Computed values

With DFT-r2SCAN, we obtain for the (001) surface of Au6Ag5Cu [Immm] (12.1 Å film) a work function of 4.56 eV.

With DFT-HSE06, we obtain for the (10-10) surface of Sc3Ru2Ir [P-3m1] (11.7 Å film) a work function of 3.71 eV.

With DFT-PBEsol, we obtain for the (11-20) face of intermetallic Cu2Al3 [P-3m1, #164] (8.2-Å-thick slab) a work function of 4.49 eV.

Calculations on the (11-20) face of intermetallic YNi2In [R-3m, #166] (6.6-Å-thick slab) with HLE17 yield a work function of 4.14 eV.

With DFT-r2SCAN, we obtain for the (101) face of ordered Mg1.5Zn0.5Au [P4/mmm, #123] (9.4-Å-thick slab) a work function of 3.90 eV.

With DFT-r2SCAN, we obtain for the (101) surface of TaIr2 [I41/amd] (7.7 Å film) a work function of 4.56 eV.

With r2SCAN+SOC, we obtain for the (100) face of intermetallic Y2ScAu2 [P4/mbm, #127] (11.9-Å-thick slab) a work function of 3.30 eV.

Calculations on the (100) surface of Ag5Cu2 [C2/m] (14.2 Å film) with DFT-r2SCAN yield a work function of 4.25 eV.

With DFT-PBEsol, we obtain for the (110) surface of Y3RhPd2InSn2 [Amm2] (7.1 Å film) a work function of 3.54 eV.

Calculations on the (100) face of intermetallic Ag8Sn3 [C2/m, #12] (9.1-Å-thick slab) with optB88-vdW yield a work function of 4.46 eV.

With DFT-r2SCAN, we obtain for a thin (110)-oriented layer of intermetallic RuIr8 (~12 Å thick ({100} of the parent cubic lattice), outermost Ir replaced by Au) a work function of 5.16 eV.

With DFT (LDA), we obtain for the (11-20) face of Sc4InC2S [P-6m2, #187] (5.0-Å-thick slab) (remark: doubtful) a work function of 3.62 eV.

Calculations on the (0001) face of plutonium(III) chloride (PuCl3) [P63/m, #176] (4.2-Å-thick slab) with DFT-r2SCAN (remark: doubtful) yield a work function of 5.16 eV.

Calculations on the (100) face of intermetallic ZrRuAl [Cmcm, #63] (8.2-Å-thick slab) with DFT-PBEsol yield a work function of 4.42 eV.

Calculations on a (110) film of MgZrAg (about 12 Å thick (on the ordered crystal's own axes)) with DFT-HSE06 yield a work function of 3.98 eV.

With DFT-r2SCAN, we obtain for the (001) surface of CaCu4P2 [P42/mnm] (7.5 Å film) a work function of 4.38 eV.